First-principles data

layer of atomic H on the Si-terminated C49-TiSi2(021) surface, axes a < c < b, 9.8 H atoms/nm² / BEEF-vdW on rescaled rev-vdW-DF2 geometries (remark: the same calculation in rev-vdW-DF2 missed its lab check on pure metals; the real surface would probably be partly covered by its own adatoms) / mean adsorption energy per H atom (H taken from gaseous ½ H2, negative if exothermic) -0.13 eV